Computed values

Task: estimate the r2SCAN result for antipolar orthorhombic (Pbca) ZrO2 with Ca on 3.12% of the cation sites and compensating vacancies on 1.56% of the O sites (clamped to the polar phase's (001) plane at -1% biaxial strain, in its own lowest orientation, one quasi-random Zr31CaO63 cell) (remark: not checked against measurements).
Answer: energy relative to the polar Pca21 film -14.1 meV per formula unit

Q: What does r²SCAN+rVV10 give for polar orthorhombic Hf0.5Zr0.5O2 (space group 29) with cation-site La at 6.25% and compensating O vacancies on 1.56% of the O sublattice (in-plane lattice fixed to the polar phase's (001) plane at +3% biaxial strain, most stable orientation of this phase, one Hf15Zr15La2O63 special quasirandom structure) (remark: not checked against measurements)?
A: The energy relative to the polar Pca21 film is -25.0 meV per formula unit.

Q: What does r2SCAN give for polar orthorhombic (Pca21) ZrO2 with Ti on 6.25% of the cation sites (in-plane lattice fixed to the polar phase's (111) plane at 0% biaxial strain, most stable orientation of this phase, one Zr30Ti2O64 special quasirandom structure) (remark: not checked against measurements)?
A: The energy relative to the polar Pca21 film is 0.0 meV per formula unit.

Q: What does HSE06 on r²SCAN+rVV10 geometries give for Al-doped m-HfO2 (P21/c), 6.25 cat% Al, with 1.56% compensating O vacancies (in-plane lattice fixed to the polar phase's (111) plane at 0% biaxial strain, most stable orientation of this phase, one Hf30Al2O63 special quasirandom structure) (remark: not checked against measurements; the monoclinic phase is strongly distorted)?
A: The energy relative to the polar Pca21 film is -14.8 meV per formula unit.

Q: What does r²SCAN+rVV10 give for t-phase HfO2 (P42/nmc) with 3.12% Ba (cation-site basis) and 1.56% compensating O vacancies (O-site basis) (in-plane lattice fixed to the polar phase's (001) plane at 0% biaxial strain, most stable orientation of this phase, one Hf31BaO63 special quasirandom structure) (remark: this method missed its lab check; the tetragonal cell is distorted, and is tetragonal only on average)?
A: The energy relative to the polar Pca21 film is 77.1 meV per formula unit.

Task: estimate the HSE06 on r²SCAN+rVV10 geometries result for polar orthorhombic (Pca21) Hf0.5Zr0.5O2 with Ce on 6.25% of the cation sites (in-plane lattice fixed to the polar phase's (001) plane at -3% biaxial strain, most stable orientation of this phase, one Hf15Zr15Ce2O64 special quasirandom structure) (remark: not checked against measurements).
Answer: energy relative to the polar Pca21 film -64.6 meV per formula unit

Q: What does r2SCAN give for Ce-doped antipolar orthorhombic Pbca HfO2 with 6.25% of the cation sites occupied by Ce (in-plane lattice fixed to the polar phase's (001) plane at 0% biaxial strain, most stable orientation of this phase, one Hf30Ce2O64 special quasirandom structure) (remark: not checked against measurements)?
A: The energy relative to the polar Pca21 film is -9.2 meV per formula unit.

Q: What does LDA give for Pca2₁ HfO2 (epitaxially strained to the (101) plane of the polar phase at -2% biaxial strain, in its own lowest-energy orientation) (remark: not checked against measurements)?
A: The energy relative to the polar Pca21 film is 0.0 meV per formula unit.

Q: What does HSE06 on r²SCAN+rVV10 geometries give for Mg-doped m-ZrO2 (P21/c), 3.12 cat% Mg, with 1.56% compensating O vacancies (in-plane lattice fixed to the polar phase's (001) plane at -2% biaxial strain, most stable orientation of this phase, one Zr31MgO63 special quasirandom structure) (remark: not checked against measurements)?
A: The energy relative to the polar Pca21 film is -47.0 meV per formula unit.

Task: estimate the LDA result for Ge-doped antipolar orthorhombic Pbca ZrO2 with 6.25% of the cation sites occupied by Ge (in-plane lattice fixed to the polar phase's (111) plane at +2% biaxial strain, most stable orientation of this phase, one Zr30Ge2O64 special quasirandom structure) (remark: not checked against measurements; the polar phase is strongly distorted).
Answer: energy relative to the polar Pca21 film 32.1 meV per formula unit

Q: What does r²SCAN+rVV10 give for Sr-doped m-ZrO2 (P21/c), 3.12 cat% Sr, with 1.56% compensating O vacancies (in-plane lattice fixed to the polar phase's (001) plane at 0% biaxial strain, most stable orientation of this phase, one Zr31SrO63 special quasirandom structure) (remark: not checked against measurements)?
A: The energy relative to the polar Pca21 film is -18.2 meV per formula unit.

Task: estimate the LDA result for Y:Hf0.5Zr0.5O2 in the antipolar Pbca phase, 6.25 cation% Y, with compensating V_O on 1.56% of O sites (in-plane lattice fixed to the polar phase's (111) plane at -1% biaxial strain, most stable orientation of this phase, one Hf15Zr15Y2O63 special quasirandom structure) (remark: not checked against measurements).
Answer: energy relative to the polar Pca21 film -12.0 meV per formula unit

Q: What does HSE06 on r²SCAN+rVV10 geometries give for antipolar orthorhombic (Pbca) Hf0.5Zr0.5O2 with Ga on 6.25% of the cation sites and compensating vacancies on 1.56% of the O sites (clamped to the polar phase's (001) plane at 0% biaxial strain, in its own lowest orientation, one quasi-random Hf15Zr15Ga2O63 cell) (remark: not checked against measurements)?
A: The energy relative to the polar Pca21 film is 7.2 meV per formula unit.

Q: What does HSE06 on r²SCAN+rVV10 geometries give for Ca-doped m-HfO2 (P21/c), 3.12 cat% Ca, with 1.56% compensating O vacancies (in-plane lattice fixed to the polar phase's (111) plane at +1% biaxial strain, most stable orientation of this phase, one Hf31CaO63 special quasirandom structure) (remark: not checked against measurements)?
A: The energy relative to the polar Pca21 film is 42.6 meV per formula unit.

Task: estimate the r²SCAN+rVV10 result for Ge-doped antipolar orthorhombic Pbca Hf0.5Zr0.5O2 with 6.25% of the cation sites occupied by Ge (in-plane lattice fixed to the polar phase's (111) plane at -1% biaxial strain, most stable orientation of this phase, one Hf15Zr15Ge2O64 special quasirandom structure) (remark: not checked against measurements).
Answer: energy relative to the polar Pca21 film 0.1 meV per formula unit

Q: What does LDA give for monoclinic ZrO2 (P21/c) (epitaxially strained to the (001) plane of the polar phase at -3% biaxial strain, in its own lowest-energy orientation) (remark: not checked against measurements)?
A: The energy relative to the polar Pca21 film is -28.7 meV per formula unit.

Q: What does r2SCAN give for polar orthorhombic (Pca21) Hf0.5Zr0.5O2 with Ti on 6.25% of the cation sites (in-plane lattice fixed to the polar phase's (001) plane at +2% biaxial strain, most stable orientation of this phase, one Hf15Zr15Ti2O64 special quasirandom structure) (remark: not checked against measurements)?
A: The energy relative to the polar Pca21 film is -12.6 meV per formula unit.

Q: What does r2SCAN give for antipolar orthorhombic (Pbca) HfO2 with Sr on 3.12% of the cation sites and compensating vacancies on 1.56% of the O sites (clamped to the polar phase's (001) plane at -2% biaxial strain, in its own lowest orientation, one quasi-random Hf31SrO63 cell) (remark: not checked against measurements)?
A: The energy relative to the polar Pca21 film is -46.8 meV per formula unit.

Q: What does LDA give for Ce-doped antipolar orthorhombic Pbca ZrO2 with 6.25% of the cation sites occupied by Ce (in-plane lattice fixed to the polar phase's (111) plane at 0% biaxial strain, most stable orientation of this phase, one Zr30Ce2O64 special quasirandom structure) (remark: not checked against measurements)?
A: The energy relative to the polar Pca21 film is -8.7 meV per formula unit.

Task: estimate the HSE06 on r²SCAN+rVV10 geometries result for non-polar orthorhombic (Pbcn) HfO2 with Ti on 6.25% of the cation sites (clamped to the polar phase's (111) plane at +3% biaxial strain, in its own lowest orientation, one quasi-random Hf30Ti2O64 cell) (remark: not checked against measurements).
Answer: energy relative to the polar Pca21 film -31.7 meV per formula unit

Task: estimate the r²SCAN+rVV10 result for t-phase Hf0.5Zr0.5O2 (P42/nmc) with 3.12% Ca (cation-site basis) and 1.56% compensating O vacancies (O-site basis) (in-plane lattice fixed to the polar phase's (001) plane at 0% biaxial strain, most stable orientation of this phase, one Zr16Hf15CaO63 special quasirandom structure) (remark: this method missed its lab check).
Answer: energy relative to the polar Pca21 film 42.2 meV per formula unit

Task: estimate the LDA result for Gd:Hf0.5Zr0.5O2 in the antipolar Pbca phase, 6.25 cation% Gd, with compensating V_O on 1.56% of O sites (in-plane lattice fixed to the polar phase's (111) plane at -2% biaxial strain, most stable orientation of this phase, one Hf15Zr15Gd2O63 special quasirandom structure) (remark: not checked against measurements).
Answer: energy relative to the polar Pca21 film -10.7 meV per formula unit

Task: estimate the PBEsol result for ZrO2 (polar orthorhombic, No. 29) doped with Y and Ta on 6.25% and 6.25% of the cation sites respectively (in-plane lattice fixed to the polar phase's (001) plane at +2% biaxial strain, most stable orientation of this phase, one Zr28Y2Ta2O64 special quasirandom structure) (remark: not checked against measurements).
Answer: energy relative to the polar Pca21 film -10.1 meV per formula unit

Q: What does HSE06 on r²SCAN+rVV10 geometries give for polar orthorhombic (Pca21) Hf0.5Zr0.5O2 with Sc on 6.25% of the cation sites and compensating vacancies on 1.56% of the O sites (clamped to the polar phase's (001) plane at -2% biaxial strain, in its own lowest orientation, one quasi-random Hf15Zr15Sc2O63 cell) (remark: not checked against measurements)?
A: The energy relative to the polar Pca21 film is -28.6 meV per formula unit.